DFT results

- tetragonal PbTiO3 [P4mm], interstitial P: HSE06 (remark: a lower state may be missing; an unsure finite-size correction; the host's gap is unsure; this method missed its lab check) transition level ε(5+/3+) measured from the VBM 1.35 eV, transition level ε(5+/3+) measured down from the CBM 1.80 eV